Simulation summary

According to r2SCAN+rVV10, an orthorhombic (Pca2_1) HfO2(001) ferroelectric capacitor with Ti-terminated TiN(111) electrodes at zero bias (8 cation planes thick, rock-salt TiN strained to fit the film, abrupt single-domain model, polarization counted from cubic fluorite, polarized from bottom to top, with one O moved from the film's outermost layer into the electrode at the top interface, one per 79 Å², neutral cell) (remark: not checked against measurements; an electrode reconstructed; the defect may be spread over several sites) has a net electrons gained by the bottom electrode's host atoms from the defect (QTAIM) of 0.09, a Bader electron transfer from the defect to the top electrode atoms of -0.20, a Bader charge of the displaced O of -1.47 e and a penetration of the moved O beyond the electrode's first metal layer of 1.19 Å.

At the rev-vdW-DF2 level, the Cl-transfer step SiCl3OC(CH3)(CHC(CH3)(O))* → SiCl2OC(CH3)(CHC(CH3)(O))* + Cl* on the Sc/Si-terminated ScSi(010) surface (axes c < a < b) (remark: this method missed its lab check; it probably has a faster way to split) shows an apparent activation energy relative to the gas-phase reactant of -3.27 eV.

According to r2SCAN+rVV10, the band of the antisymmetric deformation of CH3 bonded to Si (mixed with the antisymmetric deformation of CH3 bonded to N; umbrella of CH3 bonded to N; 7 modes per cell) at the reacting site after the step SiMe3(NMe2) → SiMe3* + NMe2* on Ru(0001), with a quarter layer of O in hcp hollows (2×2) (1.0 nm² cell) (remark: such values missed their lab check in r2SCAN+rVV10; the product may have lower forms) has a harmonic wave number of the lowest-energy mode in the band of 1423 cm^-1 and a max. harmonic freq. in the band of 1445 cm^-1.

At the harmonic transition-state theory on r2SCAN+rVV10//rev-vdW-DF2 level, the reaction Rh(acac)(CO)* → Rh(acac)* + CO* on Rh(100) (acac: acetylacetonate) (remark: the same calculation in rev-vdW-DF2 missed its lab check on barriers) shows a log₁₀ of the forward rate constant kf (s⁻¹) at 200 °C of 8.2, a log₁₀ of the forward rate constant kf (s⁻¹) at 300 °C of 9.1, a log₁₀ of the forward rate constant kf (s⁻¹) at 400 °C of 9.6 and a log10 of the backward rate constant in site⁻¹ s⁻¹ at 300 °C and unit coverages of 9.9.

At the rev-vdW-DF2//r2SCAN+rVV10 level, the reaction HfCl2* + F* + SiCl4(g) → HfCl3* + SiFCl3(g) at a top Hf atom (originally bonded to 6 F) on HfF4 (-111) (1.78 nm² cell) (remark: not checked against measurements; a state may be metastable) shows a reaction energy of the ligand's uptake of 0.03 eV.

According to RPBE//rev-vdW-DF2, cleavage of SiCl4* into SiCl3* + Cl* on a TaSi2(10-12) slab terminated by Si and pre-covered by 6.5 CH3O per nm² (1.53 nm² cell) (remark: the barrier may be too high, as the path starts above the reactants' lowest state; the surface itself rearranges; the layer rearranges into a higher form than its reference, and a lower one may exist; the barrier may be too low, as DFT didn't follow the whole path) has an apparent activation energy relative to the gas-phase reactant of 2.21 eV.

At the rev-vdW-DF2 level, solid Al(C13H30N3S)(Me)2 (C13H30N3S has SMILES CC(C)(C)N=S(C)(=NC(C)(C)C)[N-]C(C)(C)C) (molecular crystal, space group P21/c, 8 formula units per primitive cell, an ordered model of a disordered crystal) shows a dens. of 1.065 g/cm^3 and a lattice constant along the unique axis of 16.310 Å.

According to HSE06 on r2SCAN geometries, an O atom (bonded to 3 Ga and 1 Zn; to 2 Ga and 1 Zn without the defect; 2.95 Å from the defect) at interstitial H (charge -1; as a hydroxyl; nearest metals Ga at 2.5 Å, Ga at 2.5 Å, Ga at 2.5 Å, Zn at 2.6 Å and Ga at 3.2 Å) in amorphous Ga-Zn-O with Ga:Zn = 5:1 (remark: such values missed their lab check; a learned potential made the glass; metals trap two of the electrons) has a ¹⁷O NMR quadrupolar coupling parameter C_Q of -2.79 MHz.

According to PBEsol + non-self-consistent spin-orbit coupling on rescaled r2SCAN geometries, an isolated 1.47 nm thick (0001) slab of tantalum nitride Ta2N (space group P-3m1) (9 atomic layers, both faces Ta-terminated and cut 1.26 Å above the next N layer, 300 K, current along [11-20]) (remark: not checked against measurements) has a ballistic electrical conductance per unit width with a rigid -0.2 eV shift of the Fermi level of 12.0 G₀/nm, a ballistic electrical conductance per unit width with a rigid -0.1 eV shift of the Fermi level of 10.7 G₀/nm, a ballistic electrical conductance per unit width with a rigid +0.1 eV shift of the Fermi level of 8.30 G₀/nm and a ballistic electrical conductance per unit width with a rigid +0.2 eV shift of the Fermi level of 9.78 G₀/nm.

According to r²SCAN, a substitutional barium impurity at the aluminum site (BaAl) in indium aluminum phosphide InAlP2 (space group P-4m2) has a Bader charge of the Ba atom in charge state +2 of 1.39 e and a Bader charge of the Ba atom in charge state -1 of 1.32 e.

At the r²SCAN level, a Zn atom (bonded to 4 O; 3.30 Å from the defect) at interstitial H (charge +1; as a hydroxyl; nearest metals Ga at 2.5 Å, Zn at 2.6 Å, Zn at 2.9 Å, Zn at 2.9 Å and Zn at 3.0 Å) in amorphous Ga-Zn-O with Ga:Zn = 1:5 (remark: not checked against measurements; a learned potential made the glass; without the cell's charged background, about 0.2 eV higher per unit of positive charge; with the core hole its sign may differ) shows an initial-state Zn 1s core-level binding energy shift relative to the Zn average in the defect-free film of -0.17 eV and a Zn 1s binding energy shift in the initial-state approximation, relative to the same atom without the defect of 0.08 eV.

At the r2SCAN+rVV10 level, the Pt(111)/w-Al0.67Sc0.33N(0001)/Pt(111) capacitor in short circuit (8 cation planes thick, ordered alloy with zigzag chains of the rarer cation, fcc Pt strained to fit the film, abrupt single-domain model, with Sc in place of all the outermost cations at its top interface, polarized toward the top interface) (remark: the same calculation in HSE06 missed its lab check) shows a φBn at the interface where P points from the electrode into the film of 1.96 eV, an EC − EF at the interface that the polarisation points towards of 3.07 eV, a hole injection barrier at the electrode from which the polarization points away of 1.45 eV and a hole SBH at the interface on the head side of the polarization vector of 0.34 eV.

According to HSE, Li on Ga's site next to Si on Ga's site in β-Ga2O3 (space group C2/m) (charge +1, spin 1, on the Ga site with 4 O at a mean 1.84 Å and the Ga site with 4 O at a mean 1.84 Å, about C1 symmetry, nucleus: Li with 4 O at 1.84 to 1.97 Å, part of the defect, 1.97 Å from the atom with the most spin) has a ⁷Li principal hyperfine coupling constant of smallest magnitude of -0.76 MHz, a ⁷Li A-tensor eigenvalue with the second-largest absolute value of -1.88 MHz and a largest-magnitude principal value of the ⁷Li hyperfine tensor of -5.89 MHz.

At the r2SCAN+rVV10 level, a freestanding (101)-oriented tetragonal Hf0.5Zr0.5O2 (P42/nmc) thin film with a thickness of 6 cation layers (indexed on a 3.6 × 3.6 × 5.2 Å cell, Hf and Zr in alternate planes, bare, doped with 1 Ba for Hf and 1 O vacancy per 45 Å² cell, dopants in the second cation layer) (remark: not checked against measurements; the doped film is only metastable) shows a doping energy per Ba atom, rock-salt BaO source and m-HfO2 sink of 0.075 eV per Ba and an E_vac offset change vs. undoped film (dopant-side face − far face) of -0.65 eV.

According to rev-vdW-DF2, an ordered monolayer of the alcohol C10H5F17O (R-OH → RO* + H*, R = 1H,1H,2H,2H-perfluorodecyl, H* on a surface anion) on bare tetragonal SrTiO3(001), SrO-ended (1.65 molecules per nm², 1 per cell) has a n(gauche) for the tail bonds of 1 per cell, an average number of bonds to the surface of 4 per molecule, a mean O_ads–Sr_surf bond length of 2.62 Å and a mean F_ads–Sr_surf bond length of 2.92 Å.

According to LAK on r2SCAN geometries, a Ga atom (bonded to 4 O at 1.81 to 1.89 Å) in amorphous In-Ga-O with In:Ga = 1:1 (defect-free, quenched sample 7) (remark: such values missed their lab check; a learned potential made the glass) has a C_Q(⁷¹Ga) of 17.8 MHz.

According to HSE, a substitutional scandium impurity at the silicon site (ScSi) in beta-Si3N4 (charge 0, spin 1/2, about Cs symmetry, nucleus: N with 3 Si at 1.71 to 1.74 Å, 2.74 Å from the atom with the most spin, mean of 2 alike) has an isotropic hyperfine parameter A_iso of ¹⁴N of 0.33 MHz, a dipolar hyperfine coupling T of ¹⁴N (A∥ = A_iso + 2T) of 1.43 MHz, a quadrupolar coupling constant CQ for nitrogen-14 of -2.27 MHz, an asymmetry parameter of the electric-field-gradient (EFG) tensor of 0.15, a spin density integrated over the atom's Voronoi cell of 0.021 electrons and a Np↑ − Np↓ in the atom's PAW sphere of 0.016 electrons.

According to PBEsol on r2SCAN geometries, vacancy-mediated molybdenum diffusion in niobium silicide NbSi2 (space group P6222) (on Nb's site, paired with a vacancy of Nb) (remark: not checked against measurements) has an Eb(solute–vacancy), with Eb > 0 for attraction of 0.19 eV.

According to rev-vdW-DF2 on r2SCAN+rVV10 geometries, the reaction Mg-O + NH3 → Mg-NH2 + H-O of one molecule with one Mg-O bond in glassy CaMgSi2O6 (at one 1.99 Å bond picked as typical, with the attacked Mg bonded to 5 O, and the leaving O to 1 Si, 1 Mg and 1 Ca at angles of 101° and 114° to the bond) (remark: barely checked against measurements; a learned potential made the glass; other bonds change too; probably about 0.2 eV too low, to judge by coupled cluster on molecules; the search is unsure in glasses with a metal; the product is barely a minimum) has a transition state energy ETS (referenced to the free gas and pristine glass) of 2.01 eV.

At the optB88-vdW//rev-vdW-DF2 level, the surface reaction MoCl4(ads) + SiI3(ads) → MoCl3(ads) + SiClI3(ads) on Si-terminated Mo5Si3(110) (remark: the same calculation in rev-vdW-DF2 missed its lab check; a bond is so stretched that an adsorbate may be little more than its pieces; close to its periodic image, so may depend on the cell's size; the barrier may be far too high, as the path may not begin at the reactant's lowest pose; the path may not begin at the reactant's pose; only an estimate, as no saddle converged; further bonds break past the saddle) shows an energy barrier measured from the isolated adsorbed reactants of 2.10 eV.

According to binary-encounter-Bethe (BEB) theory on G0W0 levels//ωB97X-D3(BJ), gaseous Co(CO)2(NO)(PH3) (name: dicarbonyl(nitrosyl)(phosphine)cobalt) (remark: not checked against measurements; spin-contaminated) has a total ionisation cross section σ_ion for 8 eV electrons of 0.00784 Å², a total ionisation cross section σ_ion for 10 eV electrons of 0.509 Å², a total ionisation cross section σ_ion for 12 eV electrons of 1.17 Å², a total ionisation cross section σ_ion for 15 eV electrons of 2.27 Å², a total ionisation cross section σ_ion for 20 eV electrons of 5.48 Å² and a total ionisation cross section σ_ion for 30 eV electrons of 10.8 Å².

At the RPBE//rev-vdW-DF2 level, (CH3)3CNH2/Mo(110) with 2.3 acac nm⁻² preadsorbed (1.75 nm² cell, acac: acetylacetonate) (remark: the same calculation in rev-vdW-DF2 missed its lab check on clean surfaces; the layer has a lower arrangement that the search missed) shows a ΔE_ads (negative for stable adsorption) of 0.69 eV.

At the r²SCAN level, N on O's site next to N on O's site in monoclinic HfO2 (space group P21/c) (on the O site with 3 Hf neighbours at a mean 2.08 Å and the O site with 3 Hf neighbours at a mean 2.08 Å, net spin 1 μB at charge +3 and 2 μB at charge +2, in a metastable form at charge +2) (remark: it has rearranged away from the named sites; such values missed their lab check) shows a FWHM at 0 K of the luminescence from electron capture by a centre of charge +3 of 0.53 eV.

At the PBE0-D3(BJ) on r2SCAN+rVV10 geometries level, the reaction Si-O + H2S → Si-SH + H-O of one molecule with one Si-O bond in amorphous Si2N2O (at one 1.61 Å bond picked as typical, with the attacked Si bonded to 1 O and 3 N, and the leaving O to 2 Si at an angle of 163° to the bond) (remark: not checked against measurements; a learned potential made the glass; other bonds change too) shows an energy of the pre-reaction complex relative to the gas-phase molecule and the bare glass of 0.62 eV.